First-principles data

r²SCAN run on Al2Ru3Si (Immm, orthorhombic) finished: net spin moment = 0.0 μB/atom
HSE run on PbSb2O6-type CaSb2O6 (P-31m, trigonal) finished: computed smallest direct band-gap energy E_g,dir = 5.10 eV
Boltzmann equation in the hybrid HSE06 run on CoNiLiF6 (P4_2nm, tetragonal) (remark: without scattering by spins) finished: κ_L,max/κ_L,min at 300 K (HSE06, BTE) = 1.04, smallest eigenvalue of κ_lat (HSE06, phonon BTE, T = 300 K) = 4.35 W/mK, direction-averaged lattice thermal conductivity κ_lat at 300 K from the HSE06 phonon BTE = 4.47 W/mK
an optimally tuned hybrid with spin-orbit coupling run on TiW2O8 (C2/m) finished: computed E_gap = 4.3 eV